Simulation summary

crystal, symmetry, system, functional, remark, result
α-GaN, -, "Na incorporated on the Ga sublattice, spin magnetic moments of 3 and 2 μB in charge states +1 and 0, respectively", hybrid DFT (HSE06), the spin is unsure, mass-weighted displacement ΔQ between the charge states (+1/0) 1.65 amu^½ Å; largest displacement of an atom between the charge states (+1/0) 0.12 Å
beta-Si3N4, P6_3/m, "P incorporated on the Si sublattice, μ_tot(q = 0) = 1 μB, μ_tot(q = -1) = 0 μB, q = 0 in a metastable atomic configuration", DFT (r2SCAN), one charge is never the lowest (negative U); it has rearranged away from the named sites, mass-weighted displacement ΔQ between the charge states (0/-1) 8.29 amu^½ Å; largest displacement of an atom between the charge states (0/-1) 1.38 Å
InGaZnO4, P2/m, "vacant O site, cation-ordered model, O sublattice site surrounded by 1 Ga + 3 In at 2.15 Å on average, spin moment 0 μB at charge +2 and 1 μB at charge +1, higher-energy local minimum at charge +1", HISS, one charge is never the lowest (negative U), mass-weighted displacement ΔQ between the charge states (+2/+1) 3.78 amu^½ Å; largest displacement of an atom between the charge states (+2/+1) 0.22 Å
m-HfO2, -, "Cu incorporated on the Hf sublattice, spin magnetic moments of 2 and 1 μB in charge states +1 and 0, respectively", HISS, the same atoms are lower as another defect; the spin is unsure, mass-weighted displacement ΔQ between the charge states (+1/0) 3.34 amu^½ Å; largest displacement of an atom between the charge states (+1/0) 0.18 Å
diamond-cubic Ge, Fd-3m, "interstitial vanadium, spin magnetic moments of 3 and 4 μB in charge states +2 and +1, respectively", DD-r2SCAN, -, mass-weighted displacement ΔQ between the charge states (+2/+1) 0.67 amu^½ Å; largest displacement of an atom between the charge states (+2/+1) 0.02 Å
4H-SiC, -, "Mg incorporated on the Si sublattice, at the k site of Si, total magnetic moment 2 μ_B for q = 0 and 1 μ_B for q = -1", hybrid DFT (HSE06), -, mass-weighted displacement ΔQ between the charge states (0/-1) 0.71 amu^½ Å; largest displacement of an atom between the charge states (0/-1) 0.06 Å
β-Ga2O3, -, "vacant Ga site, Ga site with O coordination number 4 and average bond distance 1.84 Å, supercell moment 2 μB for charge -1, 1 μB for charge -2, metastable atomic arrangement for charge -1", hybrid DFT (HSE06), one charge is never the lowest (negative U), mass-weighted displacement ΔQ between the charge states (-1/-2) 2.46 amu^½ Å; largest displacement of an atom between the charge states (-1/-2) 0.14 Å
alpha-quartz SiO2, P3_221, "Ge incorporated on the Si sublattice, spin magnetic moments of 0 and 1 μB in charge states 0 and -1, respectively", hybrid DFT (HSE06), the same atoms are lower as another defect, mass-weighted displacement ΔQ between the charge states (0/-1) 5.44 amu^½ Å; largest displacement of an atom between the charge states (0/-1) 0.74 Å
O interstitial near the SiO2/Si3N4 interface, -, "site in a-SiO2 at 5.5 Å from interface no. 1, coordinated by 2 Si in the 0 state and by 2 Si in the -2 state", hybrid DFT (HSE06), one site in one model; the defect moves or rebonds away from this site; not converged with the cell's size; its depth differs with its charge; this method missed its lab check; includes rebonding, mass-weighted displacement ΔQ between the charge states (0/-2) 21.5 amu^½ Å
diamond cubic Si, -, "interstitial Au, spin magnetic moments of 0 and 1 μB in charge states +1 and 0, respectively", hybrid DFT (HSE06), one charge is never the lowest (negative U), mass-weighted displacement ΔQ between the charge states (+1/0) 16.43 amu^½ Å; largest displacement of an atom between the charge states (+1/0) 1.14 Å
O vacancy near the interface of SiO2 on the polar faces of 4H-SiC, -, "depth 5.0 Å in a-SiO2 from interface 1, on Si-face 4H-SiC (0001), site with 2 Si bonds", hybrid DFT (HSE06), one site in one model; one charge is only metastable; this method missed its lab check; includes rebonding, mass-weighted displacement ΔQ between the charge states (+2/0) 13.3 amu^½ Å
α-Al2O3, R-3c, "Ru incorporated on the Al sublattice, μ_tot(q = -3) = 2 μB, μ_tot(q = -4) = 1 μB, q = -3 in a metastable atomic configuration", HISS, one charge is never the lowest (negative U); an unsure charge correction, mass-weighted displacement ΔQ between the charge states (-3/-4) 9.33 amu^½ Å; largest displacement of an atom between the charge states (-3/-4) 1.19 Å